First-principles data

Q: What does PET-OMat-S (machine-learned potential) give for PbPt$_6$Sn (R$\bar{3}$m) (2 + 2 superlattice)?
A: The bulk modulus B is 180 GPa.

Task: estimate the r2SCAN result for AuCu$_2$PdSn$_2$ (P4/nmm) (2 + 2 superlattice).
Answer: ΔE$_f$ -0.14 eV/atom

Q: What does AM05 give for LiNaTaNbSe6 (Cm) (1 + 1 superlattice)?
A: The average electron effective mass is 0.76 m_0.

Q: What does MS-PBEl give for BaEuCu2Se2F2 (P4mm) (1 + 1 superlattice)?
A: The magnetization M is 0.87 μB per atom.

Task: estimate the r2SCAN result for MoAsP (Pca21) (2 + 2 superlattice).
Answer: avg. distance from P to its 4 NNs 2.433 Å

Task: estimate the PBEsol result for As$_2$Pt$_2$Yb (Fmmm) (remark: doubtful: the average over energy may be far from the value at the Fermi level itself, and can even change the other way).
Answer: density of electronic states g(E) within roughly 0.4 eV on either side of the Fermi level 2.172 states/eV per atom

Q: What does TPSS give for AuB$_4$Mg (P6/mmm) (2 + 2 superlattice)?
A: The density of electronic states g(E) within roughly 0.4 eV on either side of the Fermi level is 0.266 states/eV per atom.

Task: estimate the TM result for B2 PdAl (Pm-3m).
Answer: cell volume per atom 14.1 Å³ per atom